First-principles data

[r²SCAN] Au8Ag3In2 in Cmmm, neutral Ag-on-In antisite, 26-atom cell: mean outward shift of the defect site's first shell of neighbours = -0.006 Å, largest shift of a host atom = 0.021 Å
[r²SCAN] Ti2B in C2/m: mean distance from Ti to its 3 nearest neighbours = 2.348 Å
[GGA-PBEsol] double perovskite Ba₂YOsO₆, (110) facet, 5.9 Å thick layer (remark: not the ground state): surface energy = 1.39 J/m²
[GGA-PBEsol] titanium trialuminide in No. 194, Al_Ti⁰, 48-atom supercell, Ti-rich conditions: formation energy = 1.84 eV
[vdW-DF3-opt2] CdZn₂S₂Te in No. 156, Vac_S⁰ (next to 1 Cd and 3 Zn), 24-atom cell, chemical potentials of the pure elements (remark: doubtful: it includes the strain energy of another functional's geometry): formation energy = 3.13 eV
[SG4] Fr4K2I3Cl3 in P-3m1: hole mass (harmonic mean over directions) = 2.776 m_e, shear modulus (Hill average) = 4.95 GPa, Young's modulus (Hill average) = 12.84 GPa, elastic constant C11 = 15.47 GPa, elastic constant C12 = 6.78 GPa, elastic constant C13 = 8.64 GPa
[DFT-LDA] CaMgSb₂, (100) slab, approximately 9 Å in thickness, {100}-oriented in the parent tetragonal frame, lithium in place of the outermost magnesium: theoretical band gap = 0.00 eV
[BLYP+U] Mn₂SeSO₈ in No. 38: hole mass (harmonic mean over directions) = 1.204 m_e, largest spin moment on one atom = 4.653 μB
[r2SCAN+D3(BJ)] yttrium(III) bromide in No. 148, 2D slab, 1-layer slab: ionization energy = 7.91 eV
[HSEsol] L12 CrPt3 in Pm-3m, Fe substituting for Pt, 1 in 24: density of states within about 0.4 eV of the Fermi level = 0.555 states/eV per atom, spin polarisation near the Fermi level = 24.55 %, net spin moment of the cell = 30.12 μB, largest spin moment on one atom = 3.453 μB
[rev-vdW-DF2] TiIr4Al5 in P4/mmm, (110) surface, 8.3 Å film (remark: doubtful: it includes the strain energy of another functional's geometry): surface energy = 2.16 J/m²
[GGA-PBEsol] K₂Li₂SnTe₄ in No. 42: electron effective mass = 0.41 electron masses